{"compound": "monoclinic FeLiO4Pd2", "space_group": "C2/m, monoclinic", "method": "PBE", "length of lattice vector a [Å]": 12.04, "length of lattice vector b [Å]": 2.819, "cell length c [Å]": 5.056, "calculated density [g/cm^3]": 6.618, "average nearest-neighbour interatomic distance [Å]": 1.906, "lattice parameter β (conventional cell) [°]": 96.74}
{"compound": "trigonal cadmium germanium nitride", "space_group": "P3m1, trigonal", "system": "+3% (10-10) biaxial strain, out-of-plane dimension fixed", "method": "PBEsol", "average nearest-neighbour interatomic distance [Å]": 1.945, "shortest center-to-vertex distance in the Cd coordination polyhedron [Å]": 2.194, "longest Cd bond length in the first coordination shell [Å]": 2.366}
{"compound": "hexagonal Co6Ge3Si3Zr", "space_group": "P-6m2, hexagonal", "method": "PBE", "enthalpy of formation [eV atom⁻¹]": -0.4}
{"compound": "monoclinic Li2NbO6Ta", "space_group": "C2, monoclinic", "method": "PBEsol", "calculated Eg^dir [eV]": 3.843}
{"compound": "monoclinic LiMn2NaSe4", "space_group": "Pm, monoclinic", "method": "LAK", "magnetic moment [Bohr magnetons per atom]": 1.0}
{"compound": "GaAlN2", "space_group": "P3m1", "method": "r2SCAN", "directionally averaged hole effective mass (harmonic mean) [m₀]": 0.637}
{"compound": "rhombohedral Ag3Mg2Zn", "space_group": "R-3m, rhombohedral", "method": "MACE-MPA-0 (machine-learned potential)", "Hill shear modulus [GPa]": 29.03, "Young's modulus (Voigt–Reuss–Hill average) [GPa]": 76.43, "elastic stiffness constant C11 [GPa]": 116.8, "elastic stiffness constant C12 [GPa]": 52.07, "elastic stiffness constant C13 [GPa]": 44.03, "elastic stiffness constant C33 [GPa]": 110.8}
{"compound": "trigonal HfO9Pb3TiZr", "space_group": "P3m1, trigonal", "system": "(0001) biaxial strain, ε = +1%", "method": "r2SCAN", "calculated band gap [eV]": 3.2}